Simulation summary

ZrNi5Pt3 [Imm2, No. 44] | EAM (force field) | transverse sound velocity vt of the polycrystalline aggregate 1.955 km s⁻¹ | elastic-constant Debye temperature TD 278.4 K
K2AgAuSeS [Cm, No. 8] | r²SCAN | transverse sound velocity vt of the polycrystalline aggregate 1.859 km s⁻¹ | elastic-constant Debye temperature TD 206.0 K
K3Ag2AuAs2 [C2/m] | r²SCAN | transverse sound velocity vt of the polycrystalline aggregate 1.520 km s⁻¹ | elastic-constant Debye temperature TD 167.6 K
NbMoCo2Si2 [Pmn2_1, No. 31] | PET-OMat-S (machine-learned potential) | transverse sound velocity vt of the polycrystalline aggregate 3.954 km s⁻¹ | elastic-constant Debye temperature TD 556.5 K
MnWFeB2 [Cmmm] | SevenNet-l3i5 (machine-learned potential) | transverse sound velocity vt of the polycrystalline aggregate 3.154 km s⁻¹ | elastic-constant Debye temperature TD 493.8 K
ZnCd5Se3S3 [Pm, No. 6] | GGA-PBEsol | transverse sound velocity vt of the polycrystalline aggregate 1.859 km s⁻¹ | elastic-constant Debye temperature TD 211.9 K
LuScNiGa [I4/mmm, No. 139] | SevenNet-0 (machine-learned potential) | transverse sound velocity vt of the polycrystalline aggregate 1.569 km s⁻¹ | elastic-constant Debye temperature TD 199.7 K
CuCoCl3Br [P1, No. 1] | GGA-PBEsol | transverse sound velocity vt of the polycrystalline aggregate 1.253 km s⁻¹ | elastic-constant Debye temperature TD 140.2 K
Sc5SiSe2S2 [C2/m] | r²SCAN | transverse sound velocity vt of the polycrystalline aggregate 3.766 km s⁻¹ | elastic-constant Debye temperature TD 462.6 K
CdHgSSe [Cm] | Stillinger-Weber (force field) | transverse sound velocity vt of the polycrystalline aggregate 2.045 km s⁻¹ | elastic-constant Debye temperature TD 228.3 K
Sc3HfZr2Ir6 [Cmmm] | PET-OMat-S (machine-learned potential) | transverse sound velocity vt of the polycrystalline aggregate 2.213 km s⁻¹ | elastic-constant Debye temperature TD 285.0 K
TiCr5Si2 [P-4m2] | MACE-MPA-0 (machine-learned potential) | transverse sound velocity vt of the polycrystalline aggregate 4.396 km s⁻¹ | elastic-constant Debye temperature TD 636.1 K
V3Pd6CuAg2 [Cmmm, No. 65] | PET-MAD-S 1.6 (machine-learned potential) | transverse sound velocity vt of the polycrystalline aggregate 2.426 km s⁻¹ | elastic-constant Debye temperature TD 330.7 K
Ti4Ru6Bi2SbAs [Cm, No. 8] | PET-OMAD-S+D3(BJ) (machine-learned potential) | transverse sound velocity vt of the polycrystalline aggregate 2.774 km s⁻¹ | elastic-constant Debye temperature TD 366.2 K
Sn3GeRuP4 [P1, No. 1] | PET-OMat-S (machine-learned potential) | transverse sound velocity vt of the polycrystalline aggregate 2.968 km s⁻¹ | elastic-constant Debye temperature TD 352.7 K
FeCo4Pt [P6/mmm, No. 191] | GGA-PBEsol | transverse sound velocity vt of the polycrystalline aggregate 2.775 km s⁻¹ | elastic-constant Debye temperature TD 410.2 K
FeCo4NiPd2 [Cm, No. 8] | PET-OMat-S (machine-learned potential) | transverse sound velocity vt of the polycrystalline aggregate 2.890 km s⁻¹ | elastic-constant Debye temperature TD 416.6 K
MnRh3Ga2 [P-3m1, No. 164] | GGA-PBEsol | transverse sound velocity vt of the polycrystalline aggregate 2.991 km s⁻¹ | elastic-constant Debye temperature TD 419.4 K
Fe4Si7Ge [Imm2, No. 44] | PET-OMat-S (machine-learned potential) | transverse sound velocity vt of the polycrystalline aggregate 3.602 km s⁻¹ | elastic-constant Debye temperature TD 484.6 K
Co2NiPd5 [P2/m, No. 10] | MACE-MPA-0 (machine-learned potential) | transverse sound velocity vt of the polycrystalline aggregate 2.549 km s⁻¹ | elastic-constant Debye temperature TD 352.8 K
Ni2CuAl [Pmmm, No. 47] | optPBE-vdW | transverse sound velocity vt of the polycrystalline aggregate 2.903 km s⁻¹ | elastic-constant Debye temperature TD 425.5 K
PdRh3Ni [Cm, No. 8] | SevenNet-l3i5 (machine-learned potential) | transverse sound velocity vt of the polycrystalline aggregate 2.635 km s⁻¹ | elastic-constant Debye temperature TD 366.3 K
TaMnNiRh5 [Pmmm] | MACE-MPA-0 (machine-learned potential) | transverse sound velocity vt of the polycrystalline aggregate 3.120 km s⁻¹ | elastic-constant Debye temperature TD 427.9 K
V5InBC [Imm2, No. 44] | MACE-MPA-0 (machine-learned potential) | transverse sound velocity vt of the polycrystalline aggregate 2.878 km s⁻¹ | elastic-constant Debye temperature TD 416.8 K
Ca4CoNi3O4 [Fmmm, No. 69] | MACE-MPA-0 (machine-learned potential) | transverse sound velocity vt of the polycrystalline aggregate 3.068 km s⁻¹ | elastic-constant Debye temperature TD 404.4 K
AgSbO2 [P2_1/m, No. 11] | GGA-PBEsol | transverse sound velocity vt of the polycrystalline aggregate 1.483 km s⁻¹ | elastic-constant Debye temperature TD 191.4 K
MgHgZn2S4 [Cm] | GGA-PBEsol | transverse sound velocity vt of the polycrystalline aggregate 2.222 km s⁻¹ | elastic-constant Debye temperature TD 267.5 K
Al3InN4 [Amm2, No. 38] | r²SCAN | transverse sound velocity vt of the polycrystalline aggregate 4.477 km s⁻¹ | elastic-constant Debye temperature TD 648.0 K
ThPbI2Br4 [Cc, No. 9] | MACE-MPA-0 (machine-learned potential) | transverse sound velocity vt of the polycrystalline aggregate 1.065 km s⁻¹ | elastic-constant Debye temperature TD 101.0 K
Fe5PtPdNi3 [P4mm] | GGA-PBEsol | transverse sound velocity vt of the polycrystalline aggregate 3.119 km s⁻¹ | elastic-constant Debye temperature TD 454.4 K
CsRb3Pd2H8 [P-4, No. 81] | GGA-PBEsol | transverse sound velocity vt of the polycrystalline aggregate 1.331 km s⁻¹ | elastic-constant Debye temperature TD 160.6 K
VZnCd2Ga3 [C2/m, No. 12] | HSE | transverse sound velocity vt of the polycrystalline aggregate 2.540 km s⁻¹ | elastic-constant Debye temperature TD 321.9 K